crystal  system  theory  remark  E_vert(-1 → -2) − EV in 4H-SiC [eV]  structural relaxation energy after vertical charging, q = -1 to q = -2 [eV]  E_vert(-2 → -1) − EV in 4H-SiC [eV]  structural relaxation energy after vertical charging, q = -2 to q = -1 [eV]  ΔQ between the relaxed geometries of charge states -1 and -2 [amu^½ Å]
C_i near SiO2/4H-SiC on the polar (0001) and (0001̄) faces (model 3)  3.6 Å into the 4H-SiC from interface 2, the C face, (000-1), of 4H-SiC against SiO2, bonded to 1 C + 3 Si at charge +2, bonded to 1 C + 3 Si at charge -2  HSE06  one site in one model; includes a wider rearrangement of the stack; not converged with the cell's size; its depth differs with its charge; this method missed its lab check  3.17  0.69  1.80  0.68  2.2